ordered YPt$_2$In$_{0.5}$Ga$_{1.5}$ (P$\bar{4}$m2) by r2SCAN -> formation energy per atom -0.99 eV per atom
SrRhPdAl$_5$ (Imm2) by r2SCAN -> formation energy per atom -0.68 eV per atom